When indium gallium arsenide (In$_{4}$GaAs$_{5}$) (space group Imm2, #44) (-2% strain applied along the [100] axis) is calculated with r2SCAN, the longest As bond length in the first coordination shell is 2.648 Å and the average transverse strain is 0.517 %.
When NbTaSi$_{2}$C$_{4}$ (space group P3m1, #156) (-2.4% strain applied along the [11$\bar{2}$0] axis) is calculated with optB88-vdW, the electronic density of states near the Fermi level (within about 0.2 eV) is 0.411 states/eV per atom, the total energy per atom referenced to zero strain is 7.640 meV atom⁻¹ and the uniaxial tensile stress (negative in compression) is -8.183 GPa.
We ran SG4 on MoPt$_{3}$ intermetallic (space group Pmmm, #47) and found that its calculated band gap E$_{g}$ is 0.00 eV.
We ran LDA on tantalum zirconium carbide (Ta$_{4}$Zr$_{2}$C$_{3}$) (space group P3m1, #156) and found that its electronic density of states near the Fermi level (within about 0.2 eV) is 0.699 states/eV per atom.
We ran AM05 on MnAl$_{2}$ intermetallic (space group P4/mmm, #123) and found that its net magnetic moment μ is 0.44 μB/atom.
When BaY2O4 (space group Fd-3m) is calculated with BEEF-vdW, the effective mass of electrons is 0.47 m0.
When silver hafnium phosphide (Ag$_{2}$HfP$_{2}$) (space group P$\bar{3}$m1, #164) is calculated with LDA, the wavenumber of the lowest-lying optical phonon at the Brillouin zone centre (negative if imaginary) is 83.83 1/cm.
We ran PBEsol on CoNi$_{5}$ intermetallic (space group P4/mmm, #123) (+0.8% strain applied along the [110] axis) and found that its average volume per atom is 10.4 Å³ per atom.
When TaAgAl intermetallic (space group Imma, #74) is calculated with PBEsol, the enthalpy of formation is -0.02 eV atom⁻¹.
When HgSiSbH (space group P3m1, #156) is calculated with rev-vdW-DF2, the arithmetic mean of the Voigt and Reuss shear moduli is 9.34 GPa, the isotropic Young's modulus in the Voigt–Reuss–Hill (VRH) scheme is 23.20 GPa, the c$_{11}$ is 56.00 GPa, the c$_{12}$ is 12.49 GPa and the c$_{13}$ is 6.31 GPa.
We ran PBEsol on K2NiF4-type Ca$_{2}$SiO$_{4}$ (space group I4/mmm, #139) (+1.6% strain applied along the [110] axis) (remark: without LO-TO splitting) and found that its highest phonon wavenumber at q = 0 (without LO–TO splitting) is 715 1/cm.
We ran r2SCAN+D3(BJ) on V4Se4BrCl3 (space group Cm) (remark: doubtful) and found that its hole effective mass (harmonic mean over directions) is 1.323 m0.
When NiPtAl$_{2}$ intermetallic (space group I$\bar{4}$m2, #119) is calculated with vdW-DF3-opt1, the average volume per atom is 13.2 Å³ per atom.
When Mn2FePb (space group P4/mmm) is calculated with PBEsol, the net magnetic moment μ is 1.98 μB/atom.
When Ta$_{2}$V$_{3}$Co intermetallic (space group R$\bar{3}$m, #166) is calculated with HSE06, the calculated band gap E$_{g}$ is 0.00 eV.
We ran HSEsol on TiFeNiAl (space group F-43m) (remark: doubtful) and found that its net magnetic moment μ is 0.25 μB/atom.
When CdRh$_{2}$In intermetallic (space group Fm$\bar{3}$m, #225) is calculated with PBEsol, the electronic density of states near the Fermi level (within about 0.4 eV) is 0.398 states/eV per atom and the highest phonon frequency at q = 0 for the cell used in the calculation is 194.2 1/cm.
We ran r2SCAN on calcium palladium oxide (CaPdO$_{3}$) (space group Cmcm, #63) and found that its enthalpy of formation is -1.72 eV atom⁻¹.
When CsRbK2Au2Sb2 (space group Pm) (-1.5% biaxial strain in the (001) plane, other dimensions held) is calculated with HSE06, the calculated direct band gap is 1.621 eV.
When MoCuPt intermetallic (space group I4mm, #107) is calculated with rSCAN, the electronic density of states near the Fermi level (within about 0.2 eV) is 0.489 states/eV per atom and the Fermi velocity averaged over the Fermi surface is 5.099 10⁵ m/s.
We ran EAM (force field) on MgTi$_{2}$Pt$_{3}$ intermetallic (space group P4/mmm, #123) (remark: doubtful: it relaxed to a cell whose proportions differ from the given one's by over 8%; without LO-TO splitting) and found that its highest phonon wavenumber at q = 0 (without LO–TO splitting) is 261 1/cm.
We ran r2SCAN+D3(BJ) on niobium tungsten molybdenum sulfide (NbWMoS$_{6}$) (space group Cm, #8) and found that its avg. distance from W to its 6 NNs is 2.405 Å and its avg. distance from Nb to its 6 NNs is 2.452 Å.
We ran PBEsol+DMFT on Sr$_{2}$IrRuFe$_{2}$Si$_{4}$ (space group C222, #21) and found that its largest lasting magnetic moment of any d shell in the paramagnetic regime is 0.791 μ_B, its largest unscreened (instantaneous) d-shell local moment is 1.867 μ_B and its ratio of the quasiparticle effective mass to the band mass is 1.663.
When Ti$_{2}$ZrNi intermetallic (space group P4/mmm, #123) is calculated with HSE06, the average volume per atom is 16.5 Å³ per atom.
We ran PBEsol on Ga$_{4}$AlBN$_{6}$ (space group R3, #146) (+2% strain applied along the [0001] axis) and found that its average volume per atom is 10.3 Å³ per atom.
When AuPd$_{3}$ intermetallic (space group I4/mmm, #139) is calculated with BEEF-vdW, the electronic density of states near the Fermi level (within about 0.2 eV) is 1.720 states/eV per atom and the Fermi velocity averaged over the Fermi surface is 2.148 10⁵ m/s.
When CdVPd2 (space group P4/mmm) is calculated with PBEsol, the bulk modulus B is 170 GPa.
When tin germanide (Sn$_{7}$Ge$_{9}$) (space group P3m1, #156) is calculated with HSE06, the wavenumber of the lowest-lying optical phonon at the Brillouin zone centre (negative if imaginary) is 24.60 1/cm.
We ran r2SCAN on sodium nickel oxide (NaNiO$_{2}$) (space group P2$_{1}$/c, #14) ([100], [010] shear strain component = +3%) and found that its average nearest-neighbor distance ⟨d$_{NN}$⟩ is 1.992 Å, its shortest bond length from Ni to its first coordination sphere is 1.898 Å and its longest Ni bond length in the first coordination shell is 2.125 Å.
When rutile HfO2 (space group P42/mnm) (at 2.5 GPa) is calculated with r2SCAN (remark: without LO-TO splitting), the highest phonon wavenumber at q = 0 (without LO–TO splitting) is 814 1/cm. When HfO2 (monoclinic, P21/c) at ambient pressure is measured, the highest zone-centre phonon is 774 cm⁻¹ (highest Raman-active mode, Raman spectroscopy).
When rock-salt BaS is calculated with HSE06, the calculated band gap E$_{g}$ is 3.14 eV. Experiment gives BaS (Fm-3m) a band gap of 3.78 eV (rock salt, indirect).
We ran r2SCAN on tetragonal SrCuO$_{2}$ (+2.4% strain applied along the [110] axis) and found that its electron-phonon interaction constant lambda is 0.168 and its mean free path l$_{e}$ of conduction electrons at room temperature is 16.61 nm.